Relaxed structures from a DFT study of P on S's site at the perfect screw dislocation in ZnS (F-43m)

They can include metastable forms and reference structures, such as a clean host or a free molecule. Learned potentials proposed many of the starting structures, and made any amorphous part.

The defect in the dipole's cell (PS287Zn288, charge +1), relaxed in r2SCAN:
576
Lattice="20.1315 -18.6379 1.9058 19.5898 18.6379 -1.9058 0 0 15.2456" pbc="T T T"
Zn 24.978 6.636 -0.653
Zn 13.943 9.653 -0.681
Zn 27.184 9.748 -0.74
S 24.98 8.968 -0.595
S 13.942 11.987 -0.622
S 22.782 5.847 -0.539
Zn 18.36 6.575 -0.531
S 18.356 8.912 -0.531
Zn 20.556 9.699 -0.501
S 20.541 12.033 -0.374
Zn 16.133 12.766 -0.41
Zn 22.74 12.829 -0.416
S 22.7 15.159 -0.182
S 16.118 15.093 -0.122
Zn 18.297 15.91 -0.09
S 1.881 -0.383 0.174
Zn 4.066 0.427 0.219
Zn 37.205 0.377 0.272
Zn 11.927 -2.74 0.397
S 8.472 -0.351 0.408
S 35.01 -0.43 0.373
S 4.032 2.75 0.443
S 29.738 -3.439 0.571
Zn 6.225 3.535 0.614
Zn 32.732 3.481 0.659
S 6.225 5.863 0.659
Zn 29.666 -5.792 0.766
Zn 30.466 0.421 0.846
S 32.717 5.807 0.792
S 30.519 2.726 0.861
Zn 8.434 6.604 0.878
Zn 10.631 9.706 0.942
Zn 28.293 6.623 1.025
Zn 9.795 -5.758 1.132
S 10.659 2.678 1.06
S 12.854 5.779 1.114
S 28.291 8.955 1.137
Zn 10.64 0.35 1.157
S 26.09 5.86 1.236
S 15.052 8.89 1.239
S 7.59 -6.554 1.318
Zn 12.869 3.44 1.262
Zn 26.088 3.532 1.27
Zn 15.055 6.552 1.277
Zn 23.866 9.733 1.328
S 9.81 -3.427 1.365
S 17.288 2.689 1.434
S 23.903 2.739 1.442
S 19.472 5.817 1.382
Zn 21.669 6.607 1.37
S 21.666 8.942 1.397
Zn 17.25 9.668 1.377
S 28.327 -0.352 1.476
Zn 19.482 3.482 1.48
S 17.237 12.003 1.494
S 23.854 12.066 1.469
Zn 19.433 12.797 1.547
Zn 5.298 -2.666 1.646
Zn 31.798 -2.734 1.631
S 15.136 -0.455 1.559
Zn 17.321 0.357 1.642
Zn 23.934 0.412 1.646
S 21.753 -0.386 1.711
S 19.393 15.125 1.791
Zn 21.582 15.934 1.753
S 19.687 -3.503 2.035
Zn 21.878 -2.705 2.03
Zn 15.265 -2.76 2.064
S 5.169 -0.36 2.107
S 38.312 -0.412 2.142
Zn 0.78 0.397 2.105
S 26.304 -3.457 2.18
Zn 19.763 -15.142 2.326
S 17.524 -6.627 2.338
S 24.14 -6.57 2.342
Zn 19.713 -5.828 2.273
S 13.092 -3.552 2.306
Zn 28.456 -2.614 2.282
Zn 33.849 0.339 2.33
Zn 7.343 0.446 2.316
S 17.565 -15.94 2.377
S 19.748 -12.816 2.428
Zn 21.945 -12.022 2.437
S 21.945 -9.691 2.417
Zn 17.529 -8.954 2.442
Zn 26.338 -5.794 2.45
Zn 15.332 -12.063 2.537
Zn 24.142 -8.903 2.481
S 31.676 -0.504 2.539
S 33.836 2.67 2.524
S 7.337 2.764 2.531
S 15.331 -9.737 2.579
Zn 13.109 -5.865 2.55
S 28.562 -9.696 2.669
S 30.771 -6.591 2.72
Zn 31.607 6.602 2.727
Zn 29.394 3.513 2.812
S 9.542 5.81 2.813
Zn 10.904 -8.908 2.868
Zn 9.542 3.474 2.921
S 29.402 5.839 2.907
S 11.74 8.908 2.875
S 10.905 -6.576 2.99
Zn 11.746 6.569 2.991
Zn 13.941 9.654 3.133
Zn 27.184 9.746 3.069
Zn 32.964 -5.885 3.187
S 11.81 -0.52 3.21
S 13.976 2.649 3.197
S 27.199 2.773 3.172
S 16.162 5.788 3.201
Zn 24.979 6.633 3.156
S 24.981 8.966 3.214
S 13.938 11.988 3.207
Zn 6.468 -5.786 3.256
Zn 16.171 3.448 3.321
Zn 22.789 3.51 3.346
S 22.783 5.842 3.269
Zn 18.361 6.573 3.283
S 18.355 8.911 3.288
Zn 20.555 9.698 3.312
Zn 8.594 -2.623 3.424
Zn 13.989 0.307 3.417
Zn 27.187 0.459 3.375
S 20.599 2.715 3.396
S 20.535 12.033 3.444
Zn 16.127 12.768 3.405
Zn 22.735 12.827 3.398
S 32.961 -3.567 3.492
S 6.42 -3.45 3.505
S 18.449 -0.414 3.577
S 25.029 -0.362 3.581
Zn 20.635 0.386 3.598
S 22.688 15.156 3.632
Zn 35.127 -2.755 3.701
S 16.091 15.096 3.687
Zn 18.276 15.906 3.709
Zn 18.565 -2.732 3.921
S 16.384 -3.537 3.986
S 22.965 -3.48 3.982
Zn 25.141 -2.67 4.023
S 1.883 -0.386 3.987
Zn 4.067 0.423 4.031
Zn 37.186 0.365 4.075
S 20.867 -15.917 4.217
S 20.819 -6.602 4.192
Zn 16.413 -5.859 4.24
Zn 23.009 -5.808 4.22
Zn 11.928 -2.742 4.208
S 8.471 -0.353 4.219
S 34.998 -0.45 4.171
Zn 16.447 -15.174 4.306
Zn 23.06 -15.118 4.259
S 23.051 -12.79 4.345
Zn 18.636 -12.054 4.34
S 18.634 -9.725 4.345
Zn 20.829 -8.931 4.314
S 29.675 -3.427 4.319
S 4.032 2.746 4.255
S 16.437 -12.846 4.424
S 25.251 -9.673 4.404
S 14.222 -6.641 4.444
S 27.452 -6.566 4.388
Zn 6.224 3.529 4.426
Zn 25.249 -12.006 4.457
Zn 14.22 -8.965 4.498
Zn 27.454 -8.907 4.546
Zn 32.724 3.468 4.461
S 6.223 5.857 4.471
Zn 29.644 -5.763 4.564
Zn 30.485 0.371 4.586
S 32.713 5.797 4.603
S 12.012 -9.706 4.744
S 30.518 2.694 4.662
Zn 8.432 6.596 4.689
Zn 10.624 9.699 4.745
Zn 28.29 6.63 4.841
Zn 9.796 -5.759 4.943
S 10.659 2.674 4.869
S 12.856 5.772 4.918
S 28.29 8.96 4.95
Zn 10.64 0.347 4.967
S 7.591 -6.556 5.128
Zn 12.87 3.433 5.07
Zn 26.081 3.542 5.091
S 26.087 5.868 5.051
Zn 15.052 6.557 5.091
S 15.043 8.899 5.061
Zn 23.869 9.73 5.138
S 9.812 -3.428 5.177
S 17.29 2.685 5.247
S 19.476 5.812 5.192
Zn 21.673 6.603 5.18
S 21.67 8.938 5.207
Zn 17.244 9.669 5.191
S 28.322 -0.342 5.278
S 23.897 2.747 5.26
Zn 19.485 3.477 5.291
S 17.214 12.009 5.323
S 23.858 12.064 5.277
Zn 31.758 -2.734 5.366
S 15.137 -0.456 5.371
Zn 19.418 12.789 5.364
Zn 5.289 -2.671 5.458
S 21.745 -0.386 5.531
Zn 17.324 0.352 5.455
Zn 23.922 0.422 5.475
S 19.371 15.121 5.598
Zn 21.569 15.928 5.565
S 19.668 -3.508 5.855
Zn 15.269 -2.761 5.877
Zn 21.851 -2.704 5.864
S 5.165 -0.366 5.921
S 38.306 -0.415 5.948
Zn 0.774 0.392 5.912
S 26.252 -3.461 5.98
Zn 28.397 -2.614 6.027
Zn 19.755 -15.15 6.135
S 24.117 -6.579 6.149
Zn 19.707 -5.834 6.085
S 13.095 -3.551 6.118
Zn 33.838 0.332 6.108
Zn 7.339 0.438 6.128
S 17.559 -15.949 6.186
S 19.742 -12.823 6.238
Zn 21.938 -12.029 6.247
S 21.935 -9.698 6.227
S 17.518 -6.632 6.15
Zn 26.309 -5.797 6.247
Zn 15.328 -12.071 6.346
Zn 17.524 -8.959 6.253
Zn 24.13 -8.912 6.29
S 31.665 -0.511 6.333
S 33.831 2.664 6.33
S 7.333 2.755 6.342
S 15.327 -9.744 6.389
Zn 13.11 -5.865 6.363
S 28.556 -9.703 6.479
S 30.754 -6.597 6.512
Zn 31.607 6.598 6.535
Zn 29.394 3.504 6.605
S 9.539 5.796 6.622
Zn 10.904 -8.907 6.68
Zn 9.539 3.461 6.731
S 29.402 5.832 6.714
S 11.737 8.883 6.672
S 10.906 -6.575 6.802
Zn 11.747 6.547 6.796
Zn 13.921 9.671 6.947
Zn 27.185 9.749 6.883
Zn 32.933 -5.876 6.994
S 11.81 -0.52 7.022
S 13.974 2.651 7.01
S 27.2 2.771 6.984
S 16.163 5.786 7.011
Zn 24.978 6.636 6.973
S 24.981 8.968 7.028
S 13.875 12.025 7.048
Zn 6.472 -5.788 7.066
Zn 16.17 3.447 7.131
S 22.783 5.845 7.084
Zn 18.363 6.568 7.091
S 18.361 8.906 7.092
Zn 20.56 9.695 7.12
Zn 8.594 -2.624 7.235
Zn 13.989 0.308 7.228
Zn 27.195 0.455 7.188
S 20.599 2.716 7.212
Zn 22.788 3.514 7.165
S 20.544 12.03 7.247
Zn 16.089 12.737 7.238
Zn 22.743 12.825 7.204
S 6.42 -3.452 7.314
S 32.925 -3.549 7.293
S 18.45 -0.415 7.394
S 25.033 -0.363 7.397
Zn 20.635 0.387 7.419
S 22.69 15.156 7.436
Zn 35.087 -2.729 7.48
S 16.031 15.099 7.5
Zn 18.275 15.898 7.513
Zn 18.564 -2.733 7.745
S 16.383 -3.538 7.803
S 22.968 -3.48 7.803
S 1.87 -0.392 7.8
Zn 4.057 0.414 7.843
Zn 25.148 -2.671 7.853
Zn 37.191 0.37 7.874
S 20.861 -15.923 8.027
S 20.814 -6.604 8.005
Zn 23.004 -5.809 8.034
S 29.599 -3.454 8.033
Zn 11.929 -2.741 8.019
S 8.471 -0.354 8.032
S 34.999 -0.437 7.963
Zn 16.441 -15.179 8.11
Zn 23.054 -15.125 8.069
Zn 20.825 -8.934 8.125
Zn 16.414 -5.86 8.054
S 4.021 2.735 8.066
S 16.434 -12.85 8.235
S 23.042 -12.797 8.156
Zn 18.632 -12.058 8.15
S 18.63 -9.728 8.157
S 25.235 -9.686 8.213
S 27.414 -6.586 8.184
Zn 6.214 3.511 8.237
Zn 25.24 -12.018 8.268
Zn 14.22 -8.967 8.309
S 14.223 -6.643 8.256
Zn 29.598 -5.795 8.339
Zn 32.728 3.47 8.265
S 6.205 5.836 8.282
Zn 27.437 -8.927 8.353
Zn 30.471 0.399 8.372
S 32.715 5.799 8.413
S 30.519 2.71 8.468
Zn 8.414 6.556 8.499
Zn 10.592 9.59 8.549
S 12.012 -9.709 8.555
Zn 28.292 6.626 8.649
S 10.658 2.674 8.683
S 12.852 5.777 8.736
Zn 9.797 -5.758 8.755
Zn 10.64 0.346 8.78
S 28.291 8.958 8.761
S 7.592 -6.554 8.94
Zn 12.868 3.437 8.884
Zn 26.087 3.539 8.905
S 26.09 5.866 8.865
Zn 15.05 6.557 8.898
S 15.046 8.9 8.857
S 9.812 -3.428 8.988
Zn 31.604 -2.643 9.015
S 19.475 5.814 9.004
Zn 21.671 6.606 8.993
S 21.671 8.94 9.019
Zn 17.252 9.657 8.996
Zn 23.87 9.732 8.951
S 28.337 -0.366 9.077
S 17.289 2.687 9.058
S 23.901 2.747 9.075
Zn 19.483 3.48 9.104
S 17.241 11.999 9.109
S 23.859 12.066 9.089
S 15.136 -0.455 9.183
Zn 19.442 12.794 9.166
Zn 5.292 -2.671 9.267
S 21.755 -0.385 9.349
Zn 17.321 0.355 9.268
Zn 23.933 0.421 9.293
S 19.379 15.126 9.401
Zn 21.578 15.932 9.369
S 19.684 -3.504 9.675
Zn 15.266 -2.76 9.69
Zn 21.872 -2.703 9.694
S 5.165 -0.366 9.732
Zn 0.766 0.386 9.727
S 26.294 -3.465 9.793
S 38.286 -0.421 9.764
Zn 19.755 -15.15 9.944
Zn 19.714 -5.831 9.902
S 13.093 -3.552 9.93
Zn 28.475 -2.659 9.868
Zn 33.844 0.343 9.878
Zn 7.34 0.439 9.94
S 17.558 -15.948 9.996
S 19.74 -12.823 10.049
S 21.931 -9.7 10.039
S 17.524 -6.629 9.964
S 24.115 -6.581 9.961
Zn 21.936 -12.03 10.059
Zn 17.527 -8.957 10.066
Zn 24.127 -8.914 10.101
Zn 26.309 -5.802 10.06
S 31.679 -0.497 10.104
S 33.836 2.668 10.14
Zn 15.329 -12.068 10.155
S 15.33 -9.741 10.201
Zn 13.111 -5.865 10.174
S 7.334 2.756 10.155
S 28.518 -9.753 10.286
S 30.635 -6.732 10.288
Zn 31.609 6.6 10.345
Zn 29.398 3.509 10.417
S 9.54 5.8 10.438
Zn 10.905 -8.908 10.491
Zn 9.541 3.465 10.546
S 29.404 5.835 10.525
S 11.734 8.9 10.499
S 10.906 -6.575 10.614
Zn 11.747 6.56 10.618
Zn 13.929 9.68 10.739
Zn 27.185 9.748 10.694
Zn 32.743 -5.983 10.822
S 11.809 -0.519 10.834
S 13.973 2.653 10.822
S 27.21 2.759 10.796
S 16.162 5.789 10.818
Zn 24.979 6.637 10.784
S 24.981 8.969 10.84
S 13.903 12.044 10.776
Zn 6.473 -5.787 10.878
Zn 16.169 3.45 10.941
S 22.783 5.847 10.896
Zn 18.362 6.571 10.903
S 18.36 8.909 10.904
Zn 20.56 9.698 10.932
Zn 8.595 -2.623 11.045
Zn 13.987 0.31 11.039
Zn 27.222 0.438 10.979
S 20.598 2.72 11.023
Zn 22.787 3.516 10.976
Zn 16.128 12.747 11.006
Zn 22.745 12.829 11.017
S 6.421 -3.45 11.124
S 20.545 12.033 11.058
S 31.951 -3.651 11.232
S 18.45 -0.412 11.204
S 25.058 -0.366 11.212
Zn 20.634 0.391 11.229
S 22.694 15.16 11.244
S 16.126 15.084 11.343
Zn 35.565 -2.55 11.36
Zn 18.333 15.908 11.358
S 16.384 -3.536 11.614
S 23.022 -3.47 11.626
Zn 18.565 -2.73 11.555
S 1.875 -0.388 11.609
Zn 25.221 -2.673 11.678
Zn 4.062 0.421 11.654
Zn 37.203 0.402 11.701
S 20.855 -15.927 11.839
S 20.831 -6.595 11.82
P 29.794 -3.579 11.753
Zn 11.927 -2.741 11.831
S 8.471 -0.353 11.844
S 34.968 -0.408 11.784
Zn 16.444 -15.169 11.916
Zn 23.049 -15.13 11.881
Zn 20.832 -8.926 11.939
Zn 16.415 -5.858 11.866
Zn 23.023 -5.8 11.854
S 4.028 2.744 11.877
S 16.437 -12.843 12.046
S 23.036 -12.802 11.968
Zn 18.636 -12.052 11.962
S 18.637 -9.722 11.969
S 25.223 -9.698 12.026
S 27.388 -6.63 12.002
Zn 6.221 3.527 12.049
Zn 25.234 -12.027 12.081
Zn 14.222 -8.965 12.12
S 14.224 -6.641 12.068
Zn 32.731 3.476 12.075
S 6.221 5.855 12.094
Zn 27.428 -8.96 12.17
Zn 29.568 -5.881 12.172
Zn 30.494 0.388 12.158
S 32.718 5.803 12.224
S 30.527 2.705 12.274
Zn 8.431 6.592 12.314
S 12.014 -9.707 12.366
Zn 10.627 9.693 12.38
S 10.659 2.676 12.496
Zn 28.293 6.625 12.461
Zn 9.796 -5.758 12.566
Zn 10.64 0.348 12.593
S 12.853 5.78 12.55
S 28.291 8.957 12.573
Zn 12.868 3.44 12.696
Zn 26.089 3.535 12.709
S 26.091 5.863 12.674
Zn 15.051 6.563 12.704
S 15.043 8.907 12.656
S 7.592 -6.555 12.752
S 9.812 -3.428 12.799
S 19.473 5.817 12.816
Zn 21.67 6.608 12.804
S 21.669 8.943 12.831
Zn 17.248 9.668 12.807
Zn 23.868 9.734 12.763
S 28.377 -0.384 12.889
S 17.288 2.689 12.868
S 23.902 2.747 12.882
Zn 19.481 3.483 12.915
S 17.232 12.006 12.915
S 23.858 12.068 12.902
S 15.135 -0.454 12.994
Zn 19.434 12.792 12.978
Zn 5.295 -2.667 13.077
Zn 17.32 0.357 13.077
Zn 23.935 0.422 13.092
S 21.756 -0.382 13.154
S 19.408 15.122 13.232
Zn 21.596 15.937 13.187
Zn 31.766 -2.562 13.338
S 19.689 -3.501 13.48
Zn 15.265 -2.758 13.5
Zn 21.877 -2.701 13.491
S 5.167 -0.362 13.542
Zn 0.777 0.398 13.537
S 26.495 -3.442 13.584
S 38.301 -0.412 13.57
Zn 19.717 -5.827 13.711
S 13.092 -3.551 13.741
Zn 28.743 -2.622 13.714
S 17.558 -15.93 13.809
Zn 19.763 -15.141 13.758
S 17.528 -6.626 13.774
S 24.151 -6.558 13.78
Zn 7.341 0.444 13.751
Zn 33.874 0.378 13.795
S 19.745 -12.815 13.862
Zn 21.943 -12.019 13.872
S 21.944 -9.687 13.853
Zn 17.53 -8.954 13.877
Zn 24.142 -8.896 13.917
Zn 26.353 -5.781 13.888
Zn 15.332 -12.064 13.968
S 15.332 -9.738 14.012
Zn 13.11 -5.864 13.985
S 31.663 -0.372 13.997
S 33.843 2.696 13.957
S 7.336 2.762 13.966
S 28.557 -9.709 14.104
S 30.756 -6.608 14.142
Zn 29.402 3.499 14.228
S 9.542 5.808 14.249
Zn 31.608 6.599 14.158
Zn 10.904 -8.907 14.302
S 29.406 5.828 14.335
S 11.74 8.907 14.314
S 10.905 -6.575 14.426
Zn 9.541 3.472 14.357
Zn 11.746 6.568 14.429
Zn 32.941 -5.893 14.618
S 11.81 -0.519 14.645
S 13.974 2.653 14.633
S 27.211 2.754 14.599
S 16.16 5.791 14.627
Zn 6.472 -5.785 14.69
Zn 27.223 0.435 14.783
S 20.597 2.721 14.832
Zn 16.169 3.452 14.752
Zn 22.787 3.515 14.784
S 6.421 -3.449 14.935
Zn 8.595 -2.622 14.857
Zn 13.988 0.31 14.851
S 33.003 -3.566 14.975
S 18.448 -0.411 15.012
S 25.059 -0.375 15.004
Zn 20.633 0.392 15.033
Zn 35.155 -2.722 15.174
S 16.383 -3.536 15.422
S 23.039 -3.469 15.407
Zn 18.563 -2.729 15.359
Zn 25.249 -2.684 15.423
S 20.834 -6.592 15.629
S 20.864 -15.917 15.65
Zn 16.456 -15.157 15.744
Zn 23.059 -15.117 15.692
Zn 16.414 -5.858 15.675
Zn 23.026 -5.798 15.659
S 23.051 -12.788 15.779
Zn 18.642 -12.046 15.776
S 18.64 -9.717 15.781
S 25.253 -9.67 15.837
Zn 20.836 -8.923 15.751
S 27.466 -6.565 15.826
S 16.442 -12.834 15.859
Zn 25.249 -12.004 15.89
Zn 14.221 -8.965 15.931
S 14.223 -6.641 15.878
Zn 27.457 -8.906 15.981
S 12.013 -9.708 16.177
